{"formula": "diamond-cubic Ge", "case": "C interstitial defect (C_i), at the measured lattice, charge +1, spin 1/2, about C2v symmetry, nucleus: Ge with 4 Ge at 2.39 to 2.45 Å, 3.53 Å from the atom with the most spin, mean of 2 alike", "xc": "r2SCAN on HSE06 geometries", "remark": "the isotropic part lacks core polarization", "isotropic component of the germanium-73 hyperfine tensor [MHz]": -14.0, "anisotropic ⁷³Ge hyperfine coupling constant b (A∥ = a + 2b) [MHz]": -2.56}
{"formula": "rutile GeO2", "case": "Ge-site Rh (RhGe), charge 0, spin 1/2, about D2h symmetry, nucleus: Ge with 6 O at 1.88 to 1.91 Å, 3.44 Å from the atom with the most spin, mean of 4 alike", "xc": "PBEsol on HSE06 geometries", "remark": "the isotropic part lacks core polarization", "isotropic component of the germanium-73 hyperfine tensor [MHz]": 1.05, "anisotropic ⁷³Ge hyperfine coupling constant b (A∥ = a + 2b) [MHz]": -0.03}
{"formula": "zincblende Si0.5Ge0.5", "case": "Si-site Se (SeSi), an ordered alloy, charge +1, spin 1/2, about Td symmetry, nucleus: Ge with 4 Si at 2.40 Å, 3.93 Å from the atom with the most spin, mean of 12 alike", "xc": "hybrid DFT (HSE06)", "remark": "the isotropic part lacks core polarization", "isotropic component of the germanium-73 hyperfine tensor [MHz]": -2.08, "anisotropic ⁷³Ge hyperfine coupling constant b (A∥ = a + 2b) [MHz]": -0.11}
{"formula": "sapphire (Al2O3)", "case": "Ca–Ge complex (CaAl–GeAl), charge +1, spin 1/2, about C1 symmetry, nucleus: Ge with 6 O at 1.88 to 1.92 Å, part of the defect, 5.3 Å from the atom with the most spin", "xc": "PBEsol on HSE06 geometries", "remark": "the isotropic part lacks core polarization", "isotropic component of the germanium-73 hyperfine tensor [MHz]": 0.33, "anisotropic ⁷³Ge hyperfine coupling constant b (A∥ = a + 2b) [MHz]": -0.02}
{"formula": "C", "sg": "Fd-3m", "case": "Ge on C's site next to O on C's site, charge -1, spin 1/2, about C1 symmetry, nucleus: Ge with 1 O at 1.71 Å and 4 C at 1.81 to 2.24 Å, part of the defect, 2.57 Å from the atom with the most spin", "xc": "DD-PBE0 on HSE06 geometries", "remark": "the isotropic part lacks core polarization", "isotropic component of the germanium-73 hyperfine tensor [MHz]": 6.00, "anisotropic ⁷³Ge hyperfine coupling constant b (A∥ = a + 2b) [MHz]": 0.41}
{"formula": "low quartz (SiO2)", "case": "Ge–Na complex (Ge_Si–Na_i), charge 0, spin 1/2, about C1 symmetry, nucleus: Ge with 4 O at 1.82 to 1.91 Å, part of the defect and with the most spin", "xc": "PBEsol on HSE06 geometries", "remark": "this charge is never the stable one; the isotropic part lacks core polarization", "isotropic component of the germanium-73 hyperfine tensor [MHz]": -730, "anisotropic ⁷³Ge hyperfine coupling constant b (A∥ = a + 2b) [MHz]": -11.7}
{"formula": "wurtzite GaN", "case": "Ge–F complex (Ge_Ga–F_i), charge +1, spin 1/2, about C1 symmetry, nucleus: Ge with 4 N at 1.89 to 1.91 Å, part of the defect, 4.11 Å from the atom with the most spin", "xc": "hybrid DFT (HSE06)", "remark": "this charge is never the stable one; the isotropic part lacks core polarization", "isotropic component of the germanium-73 hyperfine tensor [MHz]": 0.18, "anisotropic ⁷³Ge hyperfine coupling constant b (A∥ = a + 2b) [MHz]": -0.06}
{"formula": "wurtzite AlN", "case": "Ge–Ti complex (GeAl–TiAl), charge +1, spin 1/2, about Cs symmetry, nucleus: Ge with 4 N at 1.86 to 1.89 Å, part of the defect, 3.24 Å from the atom with the most spin", "xc": "r2SCAN on HSE06 geometries", "remark": "the isotropic part lacks core polarization", "isotropic component of the germanium-73 hyperfine tensor [MHz]": -31.4, "anisotropic ⁷³Ge hyperfine coupling constant b (A∥ = a + 2b) [MHz]": -0.92}